Calculated properties

| crystal | space group | theory | rigidity modulus [GPa] | modulus of elasticity [GPa] |
|---|---|---|---|---|
| W5Si | P4/nmm | DFT-r2SCAN | 169.3 | 428 |
| Sr5V6O18 | C2/m | DFT-r2SCAN | 115 | 284 |
| Mg2Mn2GeSi | P4mm | DFT-r2SCAN | 47 | 115 |
| Fe4In2O9 | P-3c1 | DFT-r2SCAN | 71 | 189 |